{"formula": "short-circuited metal-ferroelectric-metal capacitor with (001)-oriented Pca21 ZrO₂ and WSi₂(110) electrodes", "case": "8 cation planes thick, tetragonal WSi2 strained to fit the film, abrupt single-domain model, polarization counted from cubic fluorite, at the interface that the polarization points toward", "xc": "r2SCAN+rVV10", "remark": "not checked against measurements; the electrode is strained by up to 7.2%; the film reconstructed here", "areal density of Zr(film)–W(electrode) contacts [per nm²]": 10.0, "minimum distance between Zr in the film and W in the electrode [angstrom]": 2.87, "mean separation of film Zr and electrode W atoms in contact across the interface [angstrom]": 3.21, "areal density of Zr(film)–Si(electrode) contacts [per nm²]": 13.8, "minimum distance between Zr in the film and Si in the electrode [angstrom]": 2.92, "mean separation of film Zr and electrode Si atoms in contact across the interface [angstrom]": 3.07}
{"formula": "Pca2_1 Hf₀.₅Zr₀.₅O₂(001) ferroelectric capacitor with W(001) electrodes under short-circuit boundary conditions", "case": "8 cation planes thick, ordered alloy, bcc W strained to fit the film, abrupt single-domain model, polarization counted from cubic fluorite, at the interface that the polarization points away from", "xc": "r2SCAN+rVV10", "remark": "not checked against measurements; the electrode is strained by up to 5.2%", "areal density of Zr(film)–W(electrode) contacts [per nm²]": 7.6, "minimum distance between Zr in the film and W in the electrode [angstrom]": 3.04, "mean separation of film Zr and electrode W atoms in contact across the interface [angstrom]": 3.28}